{"compound": "Au₆RuHf₂", "space_group": "C2/m", "method": "r2SCAN meta-GGA", "EFG Vzz (Hf) [×10²¹ V/m²]": 3.42, "Hf quadrupolar coupling magnitude [MHz]": 279, "highest ν_NQR(Hf) [MHz]": 54.5}
{"compound": "NbTiO₄", "space_group": "I4̄m2", "method": "r2SCAN+U", "orbital-resolved DOS at EF for Ti 3d (eV⁻¹ per Ti atom)": 0.55, "orbital-resolved DOS at EF for Nb 4d (eV⁻¹ per Nb atom)": 0.57, "orbital-resolved DOS at EF for O 2p (eV⁻¹ per O atom)": 0.035}
{"compound": "BaV(SO4)2", "space_group": "R-3", "method": "r2SCAN with spin–orbit coupling", "magnetocrystalline anisotropy coefficient [MJ/m³]": -0.015, "MAE [meV per magnetic atom]": -0.014}
{"compound": "tetragonal MgGeAs₂(001)/rhombohedral Ba₂BiSbO₆(011̄2)", "method": "r2SCAN+rVV10", "interface separation energy [J/m²]": 1.45, "interface dipole [eV]": 1.25}